Calculated properties

We ran DFT (r2SCAN) on VAl₃ [I4/mmm] and found that its calculated density is 3.79 g/cc, its formation energy with respect to competing phases is 39 meV/atom, its cohesive energy of the solid is 4.16 eV/atom and its electronic density of states at the Fermi level N(E_F) is 0.30 per eV per atom. When ZrGeTe [P4/nmm] is calculated with DFT (r2SCAN), the calculated density is 6.76 g/cc, the formation energy with respect to competing phases is -49 meV/atom, the cohesive energy of the solid is 4.84 eV/atom and the electronic density of states at the Fermi level N(E_F) is 0.22 per eV per atom. In the lab, ZrGeTe (P4/nmm) shows a density of 7.66 g/cm³ (tetragonal, X-ray density). We ran r²SCAN+rVV10 on Ba₂HgAs₂ [Cmc2₁] and found that its calculated density is 6.45 g/cc, its formation energy with respect to competing phases is -29 meV/atom and its cohesive energy of the solid is 3.36 eV/atom. We ran DFT (r2SCAN) on MgNiZnGe [F4̄3m] and found that its calculated density is 6.44 g/cc, its cohesive energy of the solid is 2.90 eV/atom and its electronic density of states at the Fermi level N(E_F) is 0.264 per eV per atom. When ThCu₂P₂ [P3̄m1] is calculated with DFT (r2SCAN), the calculated density is 7.74 g/cc, the formation energy with respect to competing phases is 27 meV/atom and the cohesive energy of the solid is 4.98 eV/atom. We ran rev-vdW-DF2 on Na₂BaH₃I [I4mm] and found that its calculated density is 3.40 g/cc and its formation energy with respect to competing phases is 96 meV/atom. We ran DFT (r2SCAN) on SrZnSn₂O₆ [R3] and found that its calculated density is 6.29 g/cc and its cohesive energy of the solid is 4.73 eV/atom. We ran DFT (PBEsol) on Li₂NiH₅ [P4/mmm] and found that its calculated density is 2.08 g/cc and its electronic density of states at the Fermi level N(E_F) is 0.07 per eV per atom. When TaO₂I [Cmcm] is calculated with r²SCAN+rVV10, the calculated density is 6.79 g/cc, the formation energy with respect to competing phases is 56 meV/atom and the cohesive energy of the solid is 6.19 eV/atom. When LiPdCuSi [F4̄3m] is calculated with DFT (r2SCAN), the calculated density is 6.92 g/cc, the cohesive energy of the solid is 3.99 eV/atom and the electronic density of states at the Fermi level N(E_F) is 0.30 per eV per atom. We ran r²SCAN+rVV10 on orthorhombic SiS2 [Ibam] and found that its calculated density is 2.10 g/cc, its formation energy with respect to competing phases is 7 meV/atom and its cohesive energy of the solid is 4.40 eV/atom. In experiments on SiS2 (Ibam), the density is 2020 kg/m³ (298 K) and the cohesive energy is 4.21 eV per atom (heats of formation). When Al(SeH)Se [Pma2] is calculated with r²SCAN+D4, the calculated density is 3.53 g/cc and the formation energy with respect to competing phases is 7 meV/atom. We ran r²SCAN+rVV10 on Sr₂AgPI₂ [P3̄m1] and found that its calculated density is 4.78 g/cc and its cohesive energy of the solid is 3.64 eV/atom. When Tl2Pd3Se4 [Fmmm] is calculated with r²SCAN+rVV10, the calculated density is 8.13 g/cc, the formation energy with respect to competing phases is 17 meV/atom and the cohesive energy of the solid is 3.62 eV/atom. We ran DFT (PBE) on TiBe₂ [Fd3̄m] and found that its calculated density is 3.30 g/cc, its formation energy with respect to competing phases is -11 meV/atom, its cohesive energy of the solid is 4.44 eV/atom and its electronic density of states at the Fermi level N(E_F) is 0.47 per eV per atom. Experiment gives it a density of 3.23 g/cm³. When Na₅Li₃Nb₈O₂₄ [R3̄] is calculated with DFT (r2SCAN), the calculated density is 4.30 g/cc, the formation energy with respect to competing phases is 16 meV/atom and the cohesive energy of the solid is 5.99 eV/atom. We ran r²SCAN+rVV10 on Ba₅SrC₁₂O₁₂N₁₂ [R3̄] and found that its calculated density is 3.81 g/cc, its formation energy with respect to competing phases is -4 meV/atom and its cohesive energy of the solid is 6.11 eV/atom. When Ge₃Se₂Br₂ [Pc] is calculated with r²SCAN+rVV10, the calculated density is 4.94 g/cc and the cohesive energy of the solid is 3.26 eV/atom. When CuAl2Se3I [Cm] is calculated with DFT (PBEsol), the calculated density is 4.63 g/cc. We ran r²SCAN+rVV10 on Sr₂Au₅Cd₆O₂ [I4/mmm] and found that its calculated density is 11.18 g/cc, its formation energy with respect to competing phases is 69 meV/atom, its cohesive energy of the solid is 3.34 eV/atom and its electronic density of states at the Fermi level N(E_F) is 0.19 per eV per atom. When Y₂Au₂Sn [P4₂/mnm] is calculated with DFT (r2SCAN), the calculated density is 9.82 g/cc, the formation energy with respect to competing phases is 40 meV/atom, the cohesive energy of the solid is 4.59 eV/atom and the electronic density of states at the Fermi level N(E_F) is 0.33 per eV per atom. When BaAu₄ [Cmcm] is calculated with DFT (PBE), the calculated density is 12.29 g/cc, the formation energy with respect to competing phases is 36 meV/atom, the cohesive energy of the solid is 3.30 eV/atom and the electronic density of states at the Fermi level N(E_F) is 0.21 per eV per atom. We ran DFT (r2SCAN) on GdTi₃H₈ [Pm3̄m] and found that its calculated density is 5.04 g/cc, its formation energy with respect to competing phases is 69 meV/atom, its cohesive energy of the solid is 3.59 eV/atom and its electronic density of states at the Fermi level N(E_F) is 0.25 per eV per atom. When Li₂TeCl₆ [P3̄1m] is calculated with DFT (r2SCAN), the calculated density is 2.90 g/cc and the cohesive energy of the solid is 2.74 eV/atom. We ran DFT (r2SCAN) on AlTi4N3 [P-6m2] and found that its calculated density is 4.76 g/cc, its formation energy with respect to competing phases is 33 meV/atom and its electronic density of states at the Fermi level N(E_F) is 0.16 per eV per atom. When AlTi4N3 (hexagonal, P63/mmc) is measured, the density is 4.76 g/cm³ (calculated from lattice parameters). When RbN₃ [P4/mmm] is calculated with r²SCAN+rVV10, the calculated density is 2.79 g/cc, the formation energy with respect to competing phases is 25 meV/atom and the cohesive energy of the solid is 4.02 eV/atom. Experimentally, RbN3 (I4/mcm) has a density of 2.79 g/cm³. When β-Y₂Si₂O₇ [C2/m] is calculated with DFT (r2SCAN), the calculated density is 4.01 g/cc, the formation energy with respect to competing phases is -23 meV/atom and the cohesive energy of the solid is 6.91 eV/atom. Measurements on Y2Si2O7 (C2/m) find a density of 4.02 g/cm³ (β, theoretical (X-ray) density). We ran r²SCAN+D4 on ThBr₂Cl₂ [C2/m] and found that its calculated density is 4.52 g/cc and its formation energy with respect to competing phases is 34 meV/atom. We ran DFT (r2SCAN) on Ru₂AlB₂ [Cmmm] (no spin) and found that its calculated density is 7.93 g/cc, its cohesive energy of the solid is 6.09 eV/atom and its electronic density of states at the Fermi level N(E_F) is 0.319 per eV per atom. When NaTiIr₂ [Fm3̄m] is calculated with DFT (r2SCAN), the calculated density is 12.74 g/cc, the formation energy with respect to competing phases is 420 meV/atom, the cohesive energy of the solid is 5.22 eV/atom and the electronic density of states at the Fermi level N(E_F) is 0.44 per eV per atom. When LiScAs₂O₇ [C2] is calculated with DFT (r2SCAN), the calculated density is 3.80 g/cc, the formation energy with respect to competing phases is 0 meV/atom and the cohesive energy of the solid is 4.97 eV/atom. We ran DFT (PBEsol) on Cu3Au-type TiIr₃ and found that its calculated density is 18.42 g/cc and its electronic density of states at the Fermi level N(E_F) is 0.69 per eV per atom.